{"formula": "MgZnSe2", "sg": "P3m1", "xc": "LDA", "electron effective mass [mₑ]": 0.13}
{"formula": "InScAl3N5", "sg": "R3m", "case": "+2.4% uniaxial strain along [0001], other dimensions held", "xc": "r2SCAN+D3(BJ)+SOC", "strain energy per atom [meV per atom]": 8.181, "uniaxial tensile stress (negative in compression) [GPa]": 8.911}
{"formula": "ordered VW0.5Mo0.5", "sg": "Fm-3m, #225", "xc": "r2SCAN", "electronic density of states near the Fermi level (within about 0.2 eV) [states/eV per atom]": 0.773, "avg. Fermi velocity vF [10⁵ m/s]": 5.908}
{"formula": "ordered In0.5Ga0.5P0.5Sb0.5", "sg": "Pmm2, #25", "case": "+1% equibiaxial strain in (100)", "xc": "PBEsol", "volume per atom [A^3/atom]": 27}
{"formula": "Pd5In2Cu", "sg": "I4/mmm", "xc": "HSE06", "calculated Eg [eV]": 0.0}
{"formula": "Au3Sr2Ge", "sg": "R-3m, #166", "case": "+0.75% equibiaxial strain in (0001)", "xc": "r2SCAN", "lowest zone-center optical phonon frequency (negative if imaginary) [1/cm]": 33.43}
{"formula": "SiAsS", "sg": "P-1", "case": "+2.4% uniaxial strain along [100]", "xc": "rev-vdW-DF2", "remark": "without LO-TO splitting", "highest Γ-point phonon frequency [1/cm]": 517}
{"formula": "CuScMg2", "sg": "F-43m, #216", "xc": "PBEsol", "elastic Debye temperature θD [K]": 384.1}